zinc-blende AsGa [F-43m], N-on-As substitution paired with a Ga vacancy (NAs–VGa), charge -1, spin 1, about Cs symmetry, nucleus: As with 3 Ga at 2.44 to 2.47 Å, 3.61 Å from the atom with the most spin by HSE06 (remark: the isotropic part lacks core polarization; in a test radical the isotropic part was over 25% off the all-electron value) => A_iso(⁷⁵As) 271 MHz, ⁷⁵As anisotropic hyperfine constant b (A∥ = a + 2b) 45.6 MHz
4H-CSi [P63mc], As-on-Si substitution paired with a C vacancy (AsSi–VC), 4H polytype, charge 0, spin 1/2, on the hexagonal site of Si and the quasi-cubic site of C, about Cs symmetry, nucleus: As with 3 C at 1.97 to 2.01 Å, part of the defect, 3.07 Å from the atom with the most spin by PBEsol on HSE06 geometries (remark: the isotropic part lacks core polarization; in a test radical the isotropic part was over 25% off the all-electron value) => A_iso(⁷⁵As) 15.6 MHz, ⁷⁵As anisotropic hyperfine constant b (A∥ = a + 2b) -3.45 MHz
diamond cubic Si, substitutional As atom paired with C at an interstitial site (As_Si–C_i), charge 0, spin 1/2, about Cs symmetry, nucleus: As with 1 C at 1.90 Å and 2 Si at 2.34 Å, part of the defect, 1.9 Å from the atom with the most spin by HSE06 (remark: sensitive to the k-mesh; the isotropic part lacks core polarization; in a test radical the isotropic part was over 25% off the all-electron value) => A_iso(⁷⁵As) -23.9 MHz, ⁷⁵As anisotropic hyperfine constant b (A∥ = a + 2b) -5.17 MHz
alpha-quartz O2Si [P3221], As-on-Si substitution paired with a F-on-O substitution (AsSi–FO), charge +1, spin 1/2, about C1 symmetry, nucleus: As with 3 O at 1.69 to 1.72 Å, part of the defect and with the most spin by PBEsol on HSE06 geometries (remark: this charge is never the stable one; the isotropic part lacks core polarization; in a test radical the isotropic part was over 25% off the all-electron value) => A_iso(⁷⁵As) 3130 MHz, ⁷⁵As anisotropic hyperfine constant b (A∥ = a + 2b) 104 MHz